Compound; Case; Functional; Remark; Result; expt.
monoclinic (P21/c) Hf0.5Zr0.5O2 with Ba on 3.12% of the cation sites and compensating vacancies on 1.56% of the O sites; clamped to the polar phase's (001) plane at +3% biaxial strain, in its own lowest orientation, one quasi-random Zr16Hf15BaO63 cell; PBEsol; not checked against measurements; calculated electronic band gap (counting any defect levels) 3.7 eV; -
wurtzite Al0.67Sc0.33N with Ti on 12.5% of the cation sites and compensating vacancies on 4.17% of the cation sites; stress-free, one quasi-random Al24Sc16Ti6N48 cell; HSE06 on r2SCAN+rVV10 geometries; this method missed its lab check; calculated electronic band gap (counting any defect levels) 3.3 eV; -
polar orthorhombic (Pca21) Hf0.5Zr0.5O2 with Ga on 12.5% of the cation sites and Nb on 12.5% of the cation sites; stress-free, one quasi-random Hf12Zr12Ga4Nb4O64 cell, uniform polarization reversal through the tetragonal structure; HSE06 on r2SCAN+rVV10 geometries; the tetragonal structure is distorted; calculated electronic band gap (at the transition state) 4.6 eV; -
wurtzite AlN co-doped with Sr (8.33% of cation sites) and Hf (8.33% of cation sites); cell and ions relaxed to zero stress, single Al40Sr4Hf4N48 SQS cell; r2SCAN+rVV10; the same calculation in HSE06 missed its lab check; calculated electronic band gap (counting any defect levels) 2.7 eV; -
polar Pca2₁ HfO2 containing Al on 6.25% of cation sites together with compensating O-site vacancies on 1.56% of O sites; (111) film, -2% biaxial strain, one Hf30Al2O63 SQS; PBEsol; "not checked against measurements; the polar phase is strongly distorted"; calculated electronic band gap (counting any defect levels) 4.0 eV; -
Sc-substituted polar orthorhombic ZrO2 with Sc on 6.25% of cation sites, having compensating vacancies on 1.56% and uncompensated vacancies on 3.12% of its O sites; cell and ions relaxed to zero stress, single Zr30Sc2O61 SQS cell; HSE06; not checked against measurements; calculated electronic band gap (counting any defect levels) 2.1 eV; -
a 5-layer stack of BN in Ab Bc Ab Ca Ab stacking; sites lettered from the bottom, anions in capitals; rev-vdW-DF2 with spin-orbit coupling; not checked against measurements; calculated electronic band gap 4.2 eV; -
RP-phase Sr3Ti2O7; (001) film clamped to the lattice of SrVO3, space group Ccce; DD-PBE0 on r2SCAN+rVV10 geometries; not checked against measurements; calculated electronic band gap 3.8 eV; -
polar Pca2₁ Hf0.5Zr0.5O2 containing La on 6.25% of cation sites together with compensating O-site vacancies on 1.56% of O sites; (111) film, +1% biaxial strain, one Hf15Zr15La2O63 SQS, lowest-barrier unconstrained switching path found, 32 f.u.; HSE06 on r2SCAN+rVV10 geometries; -; calculated electronic band gap (at the transition state) 5.3 eV; -
Hf0.5Zr0.5O2:Gd,Ge (antipolar Pbca, Gd = 12.5% of cations, Ge = 6.25% of cations, compensating V_O = 3.12% of O sites); cell and ions relaxed to zero stress, single Hf13Zr13Gd4Ge2O62 SQS cell; LDA; "not checked against measurements; 4f levels left out"; calculated electronic band gap (counting any defect levels) 3.6 eV; -
polar orthorhombic (Pca21) ZrO2 with Ce on 6.25% of the cation sites; (001) film at +1% biaxial strain, one quasi-random Zr30Ce2O64 cell; LDA; not checked against measurements; calculated electronic band gap (counting any defect levels) 2.1 eV; -
rock-salt MgO; -; LDA; this method missed its lab check; calculated electronic band gap 5.0 eV; band gap 8.0 eV (NaCl type)
monoclinic P21/c phase of Hf0.5Zr0.5O2 with 6.25 cat.% Y, a compensating O-vacancy site fraction of 1.56% and an uncompensated one of 3.12%; cell and ions relaxed to zero stress, single Hf15Zr15Y2O61 SQS cell; HSE06 on r2SCAN+rVV10 geometries; "not checked against measurements; a structure wasn't relaxed in its final electronic state; an electronic state is unsure"; calculated electronic band gap (counting any defect levels) 1.4 eV; -
h-BN-like AlN with 16.7% In substitution on the cation sublattice, layers constrained to be planar; on a wurtzite-phase (0001) template at -2% epitaxial strain, single quasirandom Al40In8N48 supercell; LDA; the same calculation in HSE06 missed its lab check; calculated electronic band gap (counting any defect levels) 2.7 eV; -
monoclinic (P21/c) Hf0.5Zr0.5O2 with Sn on 6.25% of the cation sites; clamped to the polar phase's (001) plane at +2% biaxial strain, in its own lowest orientation, one quasi-random Hf15Zr15Sn2O64 cell; r2SCAN+rVV10; not checked against measurements; calculated electronic band gap (counting any defect levels) 4.1 eV; -
polar orthorhombic (Pca21) ZrO2 with Si on 6.25% of the cation sites; clamped to the polar phase's (111) plane at -2% biaxial strain, in its own lowest orientation, one quasi-random Zr30Si2O64 cell; HSE06 on r2SCAN+rVV10 geometries; "not checked against measurements; the best-oriented polar phase is strongly distorted"; calculated electronic band gap (counting any defect levels) 5.5 eV; -
t-ZrO2:Ca (P42/nmc) with 3.12% Ca on the cation sublattice and 1.56% charge-compensating V_O on the O sublattice; εxx = εyy = -1% referred to the polar phase's (001) plane, this phase's own lowest-energy orientation, one SQS realization, Zr31CaO63; r2SCAN; not checked against measurements; calculated electronic band gap (counting any defect levels) 4.4 eV; -
h-BN-like GaN with 33.3% Y substitution on the cation sublattice, layers constrained to be planar; on a wurtzite-phase (0001) template at -2% epitaxial strain, single quasirandom Ga32Y16N48 supercell; r2SCAN; the same calculation in HSE06 missed its lab check; calculated electronic band gap (counting any defect levels) 1.8 eV; -
polar orthorhombic (Pca21) HfO2 with Te on 12.5% of the cation sites; fully relaxed, one Hf28Te4O64 SQS, lowest unconstrained polarization switching pathway found for 32 f.u.; HSE06 on r2SCAN+rVV10 geometries; -; calculated electronic band gap (at the transition state) 4.3 eV; -
t-Hf0.5Zr0.5O2:Al (P42/nmc) with 6.25% Al on the cation sublattice and 1.56% charge-compensating V_O on the O sublattice; εxx = εyy = -3% referred to the polar phase's (111) plane, this phase's own lowest-energy orientation, one SQS realization, Hf15Zr15Al2O63; PBEsol; "not checked against measurements; the tetragonal cell is distorted, and is tetragonal only on average"; calculated electronic band gap (counting any defect levels) 4.0 eV; -
monoclinic P21/c HfO2 with 6.25% cation-site Sr doping and 3.12% of O sites vacant for charge compensation; εxx = εyy = +2% referred to the polar phase's (111) plane, this phase's own lowest-energy orientation, one SQS realization, Hf30Sr2O62; HSE06 on r2SCAN+rVV10 geometries; not checked against measurements; calculated electronic band gap (counting any defect levels) 5.1 eV; -
anatase-phase TiO2 with 2 Ti replaced by In and 2 O replaced by F in a cell of 8 formula units; energetically most favorable arrangement found, stress-free cell (P-421m); DD-PBE0 on r2SCAN+rVV10 geometries; not checked against measurements; calculated electronic band gap 3.8 eV; -
a bilayer of WSSe (S-W-Se from the bottom) on MoSSe (S-Mo-Se from the bottom) in AbA BaB stacking; sites lettered from the bottom, anions in capitals, strained to a common lattice; rev-vdW-DF2 with spin-orbit coupling; not checked against measurements; calculated electronic band gap 1.0 eV; -
perovskite SrTiO3 with 1 Sr vacancy and 1 O vacancy in 8 formula units; lowest arrangement found, stress-free, space group Cm; DD-PBE0 on r2SCAN+rVV10 geometries; not checked against measurements; calculated electronic band gap 3.5 eV; -